Computed values

According to DFT (r2SCAN), RhIrZn4Ge2 in P-6m2 has an elastic constant (C11) of 264 GPa, an elastic constant (C12) of 175 GPa, an elastic constant (C13) of 52.9 GPa, an elastic constant (C33) of 246 GPa and an elastic constant (C44) of 46.1 GPa.

At the DFT (r2SCAN) level, Ag1 Au2 Ba2 in C2/m shows an elastic constant (C46) of 1.1 GPa.

According to DFT (r2SCAN), Ba3 Bi1 O6 in P21/c has an elastic constant (C11) of 122 GPa, an elastic constant (C12) of 74.4 GPa, an elastic constant (C13) of 63.0 GPa, an elastic constant (C22) of 120 GPa, an elastic constant (C23) of 54.4 GPa and an elastic constant (C33) of 115 GPa.

According to DFT (r2SCAN), Rh3 Sc2 Si3 Zr1 in Amm2 has an elastic constant (C44) of 93.0 GPa, an elastic constant (C55) of 104 GPa and an elastic constant (C66) of 106 GPa.

According to DFT (r2SCAN), Mg2 Sn4 Sr1 in C2/c has an elastic constant (C11) of 63.4 GPa, an elastic constant (C12) of 30.7 GPa, an elastic constant (C13) of 37.0 GPa, an elastic constant (C22) of 66.5 GPa, an elastic constant (C23) of 27.0 GPa and an elastic constant (C33) of 58.2 GPa.

At the DFT (r2SCAN) level, HfZn3 in Cmcm shows an elastic constant (C44) of 41.3 GPa, an elastic constant (C55) of 66.7 GPa and an elastic constant (C66) of 36.3 GPa.

At the DFT (r2SCAN) level, Mg1 Sc1 Y3 in C2/m shows an elastic constant (C46) of 0.4 GPa.

According to DFT (r2SCAN), Cu2 Rh1 Sc8 in C2/m has an elastic constant (C44) of 48.9 GPa, an elastic constant (C55) of 22.6 GPa, an elastic constant (C66) of 50.8 GPa, an elastic constant (C15) of -2.1 GPa, an elastic constant (C25) of 0.8 GPa and an elastic constant (C35) of -4.5 GPa.